An O atom (neighbours Ga at 1.89 Å (which has 4 O), Ga at 1.90 Å (4 O), Ga at 1.97 Å (4 O); 3.83 Å from the defect) at an O vacancy (charge +2; the missing O was bonded to 2 In and 1 Ga; nearest metals In at 2.5 Å, Ga at 3.0 Å, In at 3.0 Å, Zn at 3.1 Å and In at 3.3 Å) in low-density amorphous InGaZnO4 (5.53 g/cm³) was studied in HSE06 on r2SCAN geometries (remark: such values missed their lab check; a learned potential made the glass), where its quadrupole coupling C_Q of ¹⁷O equals 6.07 MHz and its field-gradient asymmetry η equals 0.09.